Computed values

1. Cr5W (C2/m, #12): DFT (PBEsol) average Cr-site bond length (14 nearest neighbors) 2.659 angstrom